| Formula | Symmetry | Functional | Formation energy per atom [eV atom⁻¹] |
|---|---|---|---|
| Cu2TeCl | P4mm | r2SCAN+rVV10 | -0.3 |
| CdTeI | C2/m | r2SCAN+rVV10 | -0.5 |